Calculated properties

[DD-r2SCAN] monoclinic HfO2 (P21/c), Li on Hf's site, net spin 2 μB at charge +1 and 1 μB at charge 0 (remark: the same atoms are lower as another defect; such values missed their lab check): effective harmonic phonon energy of the q = +1 potential energy curve in the +1/0 configuration coordinate diagram = 33 meV, ΔE_rel at q = 0, initial geometry q = +1 = 1.57 eV, S_HR in charge state 0, from the geometry of charge state +1 = 36, effective harmonic phonon energy of the q = 0 potential energy curve in the +1/0 configuration coordinate diagram = 40 meV, free-to-bound emission linewidth at 0 K (electron capture in charge state +1) = 0.59 eV